Compound, Symmetry, System, Functional, Remark, Result
Bi2SiN2O2, P-3m1, -, vdW-DF-C09, -, hole mass (harmonic mean over directions) 1.128 m_e
Mg3MoO6, "C2/m, No. 12", -, r2SCAN meta-GGA, doubtful, hole mass (harmonic mean over directions) 2.656 m_e
Ga2SnGeO7, "Cm, No. 8", constrained to the In2SnGeO7 lattice, GGA-PBEsol, doubtful, hole mass (harmonic mean over directions) 1.724 m_e
BaAg2SiTeS2Se, "P1, No. 1", -, GGA-PBEsol, -, hole mass (harmonic mean over directions) 0.335 m_e
Fr3RbBrCl3, "Amm2, No. 38", -, r2SCAN meta-GGA, doubtful, hole mass (harmonic mean over directions) 1.736 m_e
LaNbS4, "I41/a, No. 88", -, TASK, -, hole mass (harmonic mean over directions) 1.220 m_e
Li4ZrS4, "I-42m, No. 121", -, TASK, -, hole mass (harmonic mean over directions) 1.717 m_e
As2S2Se, R3m, +0.5% biaxial strain in the (0001) plane, PBEsol+D3, -, hole mass (harmonic mean over directions) 0.449 m_e
scotlandite (PbSO3), -, sheared by +1.2% between the [010] and [100] axes, GGA-PBEsol, -, hole mass (harmonic mean over directions) 2.816 m_e; energy relative to the unstrained cell 0.155 meV/atom; shear stress 0.290 GPa
Mg2YAsO6, "R3, No. 146", -, r2SCAN meta-GGA, doubtful: two programs disagree under PBEsol, hole mass (harmonic mean over directions) 4.214 m_e
rutile-type SiO2, -, -, GLLB-SC, -, hole mass (harmonic mean over directions) 1.277 m_e
LiCdBN2, "I-4m2, No. 119", constrained to the LiMgBN2 lattice, DFT-LDA, -, hole mass (harmonic mean over directions) 0.867 m_e; elastic constant C11 139.9 GPa; elastic constant C12 164.6 GPa; elastic constant C13 160.7 GPa; elastic constant C33 213.8 GPa
SbOBr, P4/nmm, +4.5% biaxial strain in the (001) plane, vdW-DF-cx, doubtful: it relaxed to a cell whose proportions differ from the given one's by over 8%, "hole mass (harmonic mean over directions) 1.006 m_e; energy relative to the unstrained cell 33.58 meV/atom; mean in-plane stress, positive in tension 5.723 GPa"
KAgZnO2, "C2/m, No. 12", -, r2SCAN meta-GGA, doubtful, hole mass (harmonic mean over directions) 0.726 m_e
AgAlS2, Pna21, +3% uniaxial strain along [001], r²SCAN+SOC, doubtful, hole mass (harmonic mean over directions) 1.195 m_e
CO2-III, -, at p = 2 GPa, rev-vdW-DF2, -, hole mass (harmonic mean over directions) 2.419 m_e